the La3Ta2N6 (101) surface in I4/mmm, No. 139 (a half layer of La termination above N, La and N) was studied in DFT-r2SCAN, where its tensile surface stress averaged over directions equals 1.6 N/m.
A random solid solution of Pt3In0.75Zn0.25 in Pm-3m, No. 221 was studied in DFT-r2SCAN, where its formation energy equals -0.41 eV/atom.
Within DFT-r2SCAN, P incorporated on the Si sublattice neighboring P incorporated on the Si sublattice in sinoite (disilicon dinitride oxide) is found to have a transition level above valence band (+2/0) of 2.60 eV and a transition level above valence band (0/-2) of 4.77 eV.
Within r2SCAN+rVV10 with HSE06 band edges, a H interstitial defect in wurtzite gallium antimonide in P63mc, No. 186 is found to have a transition level above valence band (+1/-1) of 0.13 eV and a transition level below conduction band (+1/-1) of 0.61 eV.
A Hg self-interstitial in MgHg2S3 in Cmc21, No. 36 was studied in DFT-HSE06 (remark: further charges may be stable), where its transition level above valence band (+2/+1) equals 1.70 eV, its transition level below conduction band (+2/+1) equals 0.05 eV, its transition level above valence band (+1/0) equals 1.74 eV and its transition level below conduction band (+1/0) equals 0.01 eV.
Bi on the Ag site in AgBiCr2O8 in I-4, No. 82 (reservoirs: phases into which the host would decompose) was studied in r2SCAN with HSE06 band edges (remark: further charges may be stable; By its imaginary polar vibration the perfect crystal would distort at 0 K, and these numbers are for the undistorted form), where its formation energy with Fermi level in mid gap equals -1.15 eV.
Within DFT-HSE06, the MgZnSnF6 (10-11) surface in P312, No. 149 (F termination above F and Mg, from the bulk band edges) is found to have an ionization potential of 7.46 eV.
Within DFT-r2SCAN, a random solid solution of Hf5Ge2.25Sn0.75 in P63/mcm, No. 193 is found to have a mixing energy of 17.4 meV/atom, an interaction parameter of 0.247 eV per shared site, a density of 12.07 g/cm³ and a volume above Vegard's law of 0.2 %.
the YIrIn5 (100) surface in P4/mmm, No. 123 (a half layer of In termination above YIrIn2) was studied in DFT-r2SCAN, where its outer atoms move out from slab middle (In) equals 0.00 Å.
AlTi2O5 in Cmcm was studied in DFT-r2SCAN, where its calculated whole band gap of the insulating spin equals 4.01 eV.
Within DFT-r2SCAN, the (001) surface of TaNb2C3 in C2/m (ending in half a plane of Nb over 3 C) is found to have a tensile surface stress averaged over directions of 0.2 N/m.
ZrTe2 in R-3m was studied in r2SCAN+rVV10, where its layer work function equals 4.97 eV, its layer thickness between outermost nuclei equals 3.53 Å, its layer strain when freed equals 0.3 %, its layer spacing in the crystal equals 6.98 Å and its shortest contact between layers equals 4.14 Å.